orthorhombic Zr3C (space group #71)
functional: DFT (PBEsol)
lowest optical phonon at the zone centre (negative if imaginary): 142.9 cm⁻¹